We ran DFT (r2SCAN) on TcMn2B4 in Immm, #71 and found that its volume is 8.5 Å³/atom. We ran r2SCAN+rVV10 on AcBr2Cl in Cmcm, #63 and found that its volume is 31.5 Å³/atom.